DFT results

## CsKO (C2/m), (001) surface, 13.5 Å film
HISS+SOC results
calculated energy band gap: 1.84 eV

## WVO4 (P-421m), (100) surface, 9.4 Å film
HISS results
remark: doubtful
calculated energy band gap: 1.06 eV